Computed values

stannite CdCu2SiTe4 / HSE06 / calculated smallest direct gap 1.32 eV
CoFeNa3O5 [C2] / r2SCAN / calculated smallest direct gap 0.73 eV
LiCuMnS2 [Pccm] / r2SCAN / calculated smallest direct gap 2.18 eV
AgF3Na [C2/c] / r2SCAN / calculated smallest direct gap 1.28 eV
AgCl4Cs2 [Cmmm] / HSEsol / calculated smallest direct gap 0.55 eV / density ρ 3.87 g cm⁻³ / energy relative to competing phases 10 meV/atom
CaLa2S4 [I-42d] / HSE06 / calculated smallest direct gap 3.10 eV; vs experiment: CaLa2S4 (Th3P4 type, I-43d): band gap 2.7 eV (powder)
Pb2PtBr6 [P21/c] / HSE06 / calculated smallest direct gap 2.57 eV
BaGe2S5 [P31m] / HSE06 / calculated smallest direct gap 2.65 eV
K4O12SrU3 [Im-3m] / HSE06 / calculated smallest direct gap 4.00 eV
CsScCl3 [P63/mmc] / r2SCAN / calculated smallest direct gap 0.14 eV
P6Sn2Sr5 [Pbam] / r2SCAN / calculated smallest direct gap 0.70 eV
La2O2Te [I4/mmm] / HSE06 / calculated smallest direct gap 3.06 eV / density ρ 6.52 g cm⁻³ / energy relative to competing phases -205 meV/atom
CsGaF3 [Fm-3m] / HSE06 / calculated smallest direct gap 5.90 eV
CaAlCH [P3m1] / HSE06 / calculated smallest direct gap 2.42 eV / density ρ 2.60 g cm⁻³
LiEuH3 [Pm-3m] / HSE06 / calculated smallest direct gap 1.72 eV / density ρ 5.09 g cm⁻³
BiILa4O4 [C2/m] / HSE06 / calculated smallest direct gap 0.43 eV
Co6Ga2Se7S2 [P31m] / r2SCAN / calculated smallest direct gap 1.03 eV
La2CrH6 [Fm-3m] / HSE06 / calculated smallest direct gap 0.88 eV
AlBiO3 [Cm] / HSE06 / calculated smallest direct gap 3.59 eV
BaCoSi2O6 [P-421m] / r2SCAN+U / calculated smallest direct gap 2.53 eV
SrZrF6 [Cmme] / PBE0 / calculated smallest direct gap 9.60 eV / density ρ 4.38 g cm⁻³ / energy relative to competing phases 7 meV/atom
MnO [Cmc21] / HSE06 / calculated smallest direct gap 1.94 eV / density ρ 4.49 g cm⁻³; vs experiment: MnO (manganosite, Fm-3m): density 5.365 g/cm³ (from cell volume)
BaO6Sr5 [P4/mmm] / HSE06 / calculated smallest direct gap 3.65 eV / density ρ 5.20 g cm⁻³ / energy relative to competing phases 21 meV/atom
Bi2O6TiZn [R3] / HSE06 / calculated smallest direct gap 4.32 eV / density ρ 8.06 g cm⁻³ / energy relative to competing phases 44 meV/atom
La2MgO6Sn [R-3] / r2SCANh / calculated smallest direct gap 6.12 eV / density ρ 6.70 g cm⁻³ / energy relative to competing phases 15 meV/atom
KCuTe [P-6m2] / HSE06 / calculated smallest direct gap 1.68 eV
AuORb [I4/mmm] / HSE06 / calculated smallest direct gap 2.80 eV
AlLi3S3 [P1] / r2SCAN+rVV10 / calculated smallest direct gap 4.36 eV
nadorite (ClO2PbSb) / HSE06 / calculated smallest direct gap 2.80 eV / calculated band gap with SOC 2.65 eV
CaInMg2N3 [P3m1] / r2SCAN / calculated smallest direct gap 0.65 eV
RbCdP7 [P321] / HSE06 / calculated smallest direct gap 2.82 eV
MgAlZrN3 [R3m] / HSE06 / calculated smallest direct gap 3.34 eV